{"formula": "diamond-cubic germanium", "case": "defect pair of Si on a lattice site and an interstitial H atom (Si(Ge)–H(i)), at the measured lattice, charge 0, spin 1/2, about C3v symmetry, nucleus: Ge with 4 Ge at 2.43 to 2.45 Å, 6.65 Å from the atom with the most spin, mean of 3 alike", "xc": "PBEsol on HSE06 geometries", "remark": "this charge is never the stable one; probably depends on the cell's size; the isotropic part lacks core polarization", "⁷³Ge Fermi contact hyperfine interaction [MHz]": -10.2, "anisotropic ⁷³Ge hyperfine coupling constant b (A∥ = a + 2b) [MHz]": 0.08}